Calculated properties

ordered Hf$_{0.5}$Zr$_{0.5}$O$_{2}$ (space group No. 7), gallium–tantalum defect pair (Ga$_{\mathrm{Hf}}$–Ta$_{\mathrm{Hf}}$), polar orthorhombic phase, Hf and Zr in alternate (001) planes, charge -2, atom: O with 1 Ta at 1.90 Å, 2 Zr at 2.13 to 2.23 Å and 1 O at 2.43 Å, 1.9 Å from the defect by PBEsol ΔSCF on r2SCAN geometries (remark: such values missed their lab check) -> O 1s binding energy shift with respect to the corresponding site in the pristine bulk -0.72 eV, O 1s BE shift referenced to the mean over O sites in the pristine host -0.49 eV
amorphous indium gallium zinc oxide with an atomic ratio of In:Ga:Zn = 1:3:6, O atom (neighbours Ga at 1.86 Å (which has 5 O), Zn at 1.87 Å (4 O), Zn at 1.91 Å (4 O); 2.98 Å from the defect) at an O vacancy (charge +2; the missing O was bonded to 1 Ga and 3 Zn; nearest metals Zn at 1.7 Å, Ga at 2.3 Å, Ga at 2.6 Å, Zn at 2.8 Å and Zn at 2.8 Å) by LAK ΔSCF on r2SCAN geometries (remark: not checked against measurements; a learned potential made the glass; includes a lasting rearrangement of the glass; without the cell's charged background, about 0.2 eV higher per unit of positive charge) -> O 1s binding energy relative to the average for oxygen in the defect-free film -0.42 eV
bare (100) face of TiN, O atom (in C4H10O3P; bonded to P, and to Ti of the surface; one of 2 alike) of reacted BuPO3H2 (split into C4H10O3P (on Ti) and H (on Ti)), coverage 0.56 per nm² by r2SCAN ΔSCF on r2SCAN+rVV10 geometries (remark: not checked against measurements; other products may be lower) -> core-level O 1s binding-energy shift (relative to O bonded to P in gaseous BuPO3H2, after adding the adsorbate-free surface's work function) -2.47 eV, initial-state part of the O 1s shift (relative to O bonded to P in gaseous BuPO3H2, after adding the adsorbate-free surface's work function) -0.04 eV, final-state (screening) part of the O 1s shift (relative to O bonded to P in gaseous BuPO3H2, after adding the adsorbate-free surface's work function) -2.43 eV
monoclinic-phase (001) HfO$_{2}$ on top of a-SiO$_{2}$, O atom (bonded to 1 H at 0.97 Å and 2 Hf at 2.00 to 2.30 Å; bonded to the added H; 0.2 Å into the monoclinic HfO2 from the interface) at interstitial H (charge +1; 0.5 Å into the amorphous SiO2 from the interface) in a stack by PBEsol ΔSCF on HSE06 geometries (remark: atoms' shifts narrowly missed their lab check; one small model of the interface) -> O 1s XPS chemical shift from the mean line inside the monoclinic HfO$_{2}$ layer of the defect-free stack 1.99 eV, initial-state O 1s binding-energy shift with respect to the mean peak position inside the monoclinic HfO$_{2}$ without the defect 1.11 eV, core-hole screening contribution to the O 1s binding energy shift, referenced to the average over interior sites of defect-free m-HfO$_{2}$ 0.88 eV
glassy In$_{2}$O$_{3}$, O atom (neighbours In at 2.11 Å (which has 5 O), In at 2.14 Å (6 O), In at 2.18 Å (5 O); 3.76 Å from the defect) at an O vacancy with one H 2.5 Å away (charge -1; as H on metal; the missing O was bonded to 3 In; the metals nearest to the vacant site are In at 1.7 Å, In at 2.0 Å, In at 2.5 Å, In at 3.3 Å and In at 4.0 Å) by r2SCAN ΔSCF (remark: not checked against measurements; a learned potential made the glass; it may ionize in a larger cell; metals trap two of the electrons, and in HSE06 such forms are almost never as stable as charge +1; without the cell's charged background, about 0.2 eV higher per unit of positive charge) -> O 1s binding energy relative to the average for oxygen in the defect-free film -0.49 eV
non-crystalline HfO$_{2}$ layer over a non-crystalline InGa$_{3}$Zn$_{2}$O$_{8}$ underlayer, O atom (bonded to 1 N at 1.29 Å and 1 In at 2.11 Å with an angle of 114°; bonded to the added N; 0.5 Å into the amorphous InGa3Zn2O8 from the interface) at an O vacancy with added N (charge +4; spin moment 1 μB; at the interface) in a stack by HSE06 ΔSCF (remark: atoms' shifts narrowly missed their lab check; one small model of the interface; the mean of any spin-split line; includes a wider rearrangement of the stack; atoms move off their sites) -> E$_{B}$ − ⟨E$_{B}$⟩ for O 1s (average taken inside the amorphous InGa$_{3}$Zn$_{2}$O$_{8}$ without the defect) 2.03 eV
amorphous In-Zn oxide (In:Zn = 2:1), O atom (neighbours Zn at 1.99 Å (which has 4 O), In at 2.09 Å (6 O), In at 2.11 Å (4 O), In at 2.22 Å (6 O); 3.51 Å from the defect) at an O vacancy (charge 0; the missing O was bonded to 3 In; nearest metals In at 1.7 Å, In at 2.1 Å, In at 3.4 Å, In at 3.6 Å and In at 3.8 Å) by HSE06 ΔSCF on r2SCAN geometries (remark: not checked against measurements; a learned potential made the glass; it may ionize in a larger cell) -> O 1s binding energy relative to the average for oxygen in the defect-free film -0.25 eV
Hf0.5Zr0.5O2/SiO2 on Si(001), O atom (bonded to 2 Si at 1.63 to 1.65 Å with an angle of 166°; 4.7 Å from the defect's centre; 2.6 Å into the amorphous SiO2 from the Si/SiO2 interface at the channel's lower face) at an O vacancy (charge 0; 0.9 Å into the amorphous Hf0.5Zr0.5O2 from the SiO2/Hf0.5Zr0.5O2 interface nearest the channel's lower face) in a stack by r2SCAN ΔSCF on HSE06 geometries (remark: atoms' shifts narrowly missed their lab check; one small model of the interface) -> O 1s core-level shift (CLS) referenced to the mean binding energy within the a-SiO$_{2}$ on the channel's upper side in the absence of the defect -0.03 eV
magnesium oxide, boron–vacancy defect pair (B$_{\mathrm{Mg}}$–V$_{\mathrm{Mg}}$), charge -1, atom: O with 1 B at 1.46 Å and 4 Mg at 2.11 to 2.27 Å, 1.5 Å from the defect by r2SCAN ΔSCF (remark: such values missed their lab check) -> O 1s core-level shift (CLS) referenced to the ideal bulk crystal 1.24 eV, initial-state O 1s binding-energy shift with respect to the pristine crystal 1.16 eV, final-state contribution to the O 1s core-level shift relative to the perfect crystal 0.08 eV
SiO2 on Si(001) (model 3), O atom (bonded to 2 Si at 1.60 Å with an angle of 156°; 3.2 Å from the defect's centre; 4.6 Å into the amorphous SiO2 from the other interface) at an O dangling bond (backed by one Si) with Cl in place of the O (charge 0; 5.5 Å into the amorphous SiO2 from the interface) in a stack by PBEsol ΔSCF on HSE06 geometries (remark: atoms' shifts narrowly missed their lab check; one small model of the interface) -> defect-induced shift in the O 1s binding energy of the same atom -0.38 eV, O 1s chemical shift due to initial-state effects, relative to the same atom in the defect-free system -0.45 eV, core-hole screening contribution to the O 1s shift with respect to the same atom in the absence of the defect 0.07 eV
amine-functionalized monoclinic HfO$_{2}$(001) bearing 3.8 bridging NH$_{2}$ and 3.8 bridging OH groups per square nanometer, O atom (in C5HF6O2; bonded to C; accepting an H bond from O) of reacted hexafluoroacetylacetone (enol) (split into C5HF6O2 (on Hf) and H (on O)), coverage 0.95 per nm² by HSE06 ΔSCF on r2SCAN+rVV10 geometries (remark: not checked against measurements; the surface is metastable, as it has a lower form; other products may be lower) -> ΔE$_{B}$(O 1s) vs. O bonded to C in gas-phase Hhfac -2.61 eV
non-crystalline Al$_{2}$O$_{3}$ layer over a non-crystalline InGaZnO$_{4}$ underlayer, O atom (bonded to 1 S at 1.61 Å and 2 Ga at 1.96 to 2.05 Å; bonded to the added S; 2.5 Å into the amorphous InGaZnO4 from the interface) at an O vacancy with added S (charge +6; 2.3 Å into the amorphous InGaZnO4 from the interface) in a stack by HSE06 ΔSCF (remark: atoms' shifts narrowly missed their lab check; one small model of the interface; includes a wider rearrangement of the stack; an unsure alignment; atoms move off their sites; the passivant doesn't stay bonded at the defect) -> defect-induced shift in the O 1s binding energy of the same atom 3.17 eV